Calculated properties

formula; symmetry; method; calculated largest gap near EF [eV]; calculated gap between the highest occupied and lowest unoccupied levels [eV]; measured
BaBi2O6; P-31m, #162; HSE; 2.826; 2.826; optical gap 2.6 eV (diffuse reflectance)
Sr2AlGeAs; P-1; r²SCAN; 0.367; 0.367; -